Computed values

| crystal | symmetry | case | method | calculated bandgap [eV] | experiment |
|---|---|---|---|---|---|
| orthorhombic AgAlS2 | #33 | at a pressure of 2 GPa | DD-RSH-CAM | 4.10 | AgAlS2 (chalcopyrite, I-42d) at ambient pressure: band gap = 3.13 eV |